formula; space group; case; method; remark; result
4H-SiC; P63mc; B-Si pair (BC–SiC), 4H polytype, charge 0, spin 1/2, on the quasi-cubic site of C and the quasi-cubic site of C, about C1 symmetry, nucleus: B with 4 Si at 1.92 to 1.98 Å, part of the defect and with the most spin; HSE06; in a test radical the isotropic part was over 25% off the all-electron value; "¹¹B Fermi contact term A_iso 20.9 MHz; A_dip(¹¹B) (A∥ = A_iso + 2A_dip) 16.3 MHz"
h-BN; P63/mmc; Be-N pair (BeB–NB), at the measured lattice, charge 0, spin 1/2, about Cs symmetry, nucleus: B with 3 N at 1.43 to 1.48 Å, 2.47 Å from the atom with the most spin; PBEsol on HSE06 geometries; -; "¹¹B Fermi contact term A_iso -2.33 MHz; A_dip(¹¹B) (A∥ = A_iso + 2A_dip) 0.46 MHz; ¹¹B quadrupolar coupling constant CQ 3.14 MHz; local spin population from Voronoi analysis 0.014 electrons"